Computed values

Calculations on Mg substituting for Na in NaAg3HfS4 (P-43m) (1 in 4) with PBEsol yield a substitution energy of 1.52 eV.
Calculations on In substituting for Hg (site 3 of 5) in Hg5ZnTe6 (P3m1) (1 in 15) with vdW-DF2 (remark: doubtful: it includes the strain energy of another functional's geometry) yield a substitution energy of -0.78 eV.
With optB88-vdW, we obtain for Sn substituting for Ge (4-fold site) in La2Au4GaGe3 (C222) (1 in 9) (remark: doubtful: it includes the strain energy of another functional's geometry) a substitution energy of 0.03 eV.
Calculations on Bi substituting for Cd (next to 2 S and 2 Se) in Cd4S3Se (P-4m2) (1 in 16) with vdW-DF-C09 yield a substitution energy of 2.09 eV.
Calculations on a chlorine substitutional on phosphorus (Cl_{P}) in InNb4C2P (P-6m2, #187) (1 out of 4) with r2SCAN yield a substitution energy of 1.34 eV.
With r2SCAN+SOC, we obtain for a germanium substitutional on silicon (Ge_{Si}) (next to 6 Sc and 3 Zr) in ZrScSi (P31m, #157) (1 out of 18) a substitution energy of -0.14 eV.
Calculations on As substituting for Ge in Hf2Ti2GeSi7 (C2) (1 in 4) with PET-OMAD-S (machine-learned potential) yield a substitution energy of -0.37 eV.
Calculations on a gallium substitutional on mercury (Ga_{Hg}) in AlHg2AgSe4 (I-42m, #121) (1 out of 8) with vdW-DF2 (remark: doubtful: it includes the strain energy of another functional's geometry) yield a substitution energy of -0.97 eV.
With LDA, we obtain for a gallium substitutional on aluminum (Ga_{Al}) in AlTiN2 (I-42d, #122) (1 out of 8) a substitution energy of 2.11 eV.
With LDA, we obtain for Cd substituting for Ga (5-fold site) in PuGa6 (P4/nbm) (1 in 24) (remark: not the ground state; doubtful: it includes the strain energy of another functional's geometry) a substitution energy of 0.81 eV.
With optB88-vdW, we obtain for a zirconium substitutional on yttrium (Zr_{Y}) in AlGa4Au3Y2 (C222, #21) (1 out of 6) (remark: doubtful: it includes the strain energy of another functional's geometry) a substitution energy of 1.34 eV.
With HSE06, we obtain for a niobium substitutional on vanadium (Nb_{V}) in VBa2S4 (P21/m, #11) (1 out of 4) a substitution energy of -0.04 eV.
With r2SCAN, we obtain for a nickel substitutional on lead (Ni_{Pb}) in B1 lead selenide (1 out of 16) a substitution energy of 1.79 eV.
Calculations on Pb substituting for Al (next to 8 Al and 6 Mo) in Mo4Al3 (I4/mmm) (1 in 15) with PBEsol yield a substitution energy of 1.89 eV.
With optPBE-vdW, we obtain for a nickel substitutional on palladium (Ni_{Pd}) in PdCa3Ba (I4mm, #107) (1 out of 5) (remark: doubtful: it includes the strain energy of another functional's geometry) a substitution energy of 1.19 eV.
With PBEsol, we obtain for a germanium substitutional on aluminum (Ge_{Al}) in AlMo6Ti (Pm-3, #200) (1 out of 4) a substitution energy of 0.17 eV.
With r2SCAN+SOC, we obtain for a molybdenum substitutional on zirconium (Mo_{Zr}) (site 3 of 3) in Zr3HfC2N2 (Pmm2, #25) (1 out of 12) (remark: doubtful: it includes the strain energy of another functional's geometry) a substitution energy of 2.61 eV.
With vdW-DF2, we obtain for a mercury substitutional on zinc (Hg_{Zn}) in Zn2WTi3 (P4/mmm, #123) (1 out of 8) (remark: doubtful: it includes the strain energy of another functional's geometry) a substitution energy of 0.15 eV.
Calculations on Pt substituting for Ni (site 2 of 3) in WNi7 (P-6m2) (1 in 21) with MACE-MPA-0 (machine-learned potential) yield a substitution energy of -0.24 eV.
With PET-MAD-S 1.6 (machine-learned potential), we obtain for a silver substitutional on rhodium (Ag_{Rh}) (site 1 of 2) in RhNb (Pmma, #51) (1 out of 12) a substitution energy of 1.72 eV.
Calculations on a lead substitutional on indium (Pb_{In}) (next to 4 In and 2 Se) in In2Se (indium(I) selenide) (C2/m, #12) (1 out of 16) with PBEsol yield a substitution energy of 0.32 eV.
Calculations on a copper substitutional on tantalum (Cu_{Ta}) in cubic double perovskite strontium aluminum tantalate (1 out of 4) with r2SCAN+rVV10 yield a substitution energy of 12.49 eV.
Calculations on an indium substitutional on hafnium (In_{Hf}) in HfSc2MgO6 (R3, #146) (1 out of 4) with MACE-MPA-0 (machine-learned potential) yield a substitution energy of 6.76 eV.
Calculations on a bismuth substitutional on platinum (Bi_{Pt}) in Cr3Si-type PtMo3 (1 out of 8) with optB88-vdW (remark: doubtful: it includes the strain energy of another functional's geometry) yield a substitution energy of 3.05 eV.